Computed values

1. a-InGaO (In:Ga = 2:1), O atom (bonded to 2 In and 2 Ga at 1.88 to 2.21 Å), defect-free, quenched sample 3: r2SCAN (remark: such values missed their lab check; a learned potential made the glass) ¹⁷O NMR quadrupolar coupling parameter C_Q -2.46 MHz, EFG asymmetry parameter η 0.35
2. the reaction H2* → 2 H* on Al/Sc-terminated Al3Sc(111) precovered with 8.6 Cl per nm², 1.16 nm² cell: harmonic transition-state theory on optB88-vdW//rev-vdW-DF2 (remark: the same calculation in rev-vdW-DF2 missed its lab check on clean surfaces' barriers) log10 of the forward rate coefficient in s⁻¹ at 200 °C 3.4, log10 of the forward rate coefficient in s⁻¹ at 300 °C 4.4, log10 of the forward rate coefficient in s⁻¹ at 400 °C 5.1, log10 of the reverse rate coefficient in s⁻¹ per surface site at 300 °C, for unit coverages of the reacting species 3.5, log₁₀ of the reaction probability per gas-surface collision at 300 °C, without blocking by the layer -6.7